Computed values

orthorhombic Ti5NbTa2C6 (Amm2); MS0 (remark: doubtful: it includes the strain energy of another functional's geometry); energy of mixing ΔE_mix (reference states: Ti3TaC3 and Nb3TaC3, both in space group Cmcm) -17.21 meV atom⁻¹
Ti3Nb3Ta2C6 (Pm); MS0 (remark: doubtful: it includes the strain energy of another functional's geometry); energy of mixing ΔE_mix (reference states: Ti3TaC3 and Nb3TaC3, both in space group Cmcm) -11.45 meV atom⁻¹